First-principles data

| crystal | method | remark | result |
|---|---|---|---|
| OCH(O)NCHO adsorbate on Cu(111) | optB88-vdW//rev-vdW-DF2 | the same calculation in rev-vdW-DF2 missed its lab check | ΔEf [H2O(g)/CH4(g)/NH3(g)/H2(g) reference] 4.04 eV |
| Ru(CO) adsorbate on Ru(0001) | r2SCAN+rVV10//rev-vdW-DF2 | the same calculation in rev-vdW-DF2 missed its lab check | ΔEf [Ru(s), CH4(g), H2O(g), H2(g) reference] 2.43 eV |